DFT results

PBEsol predicts that HfTiWMoSi4 [Pm] (2 + 2 superlattice) has a theoretical band gap E$_{g}$ of 0.00 eV.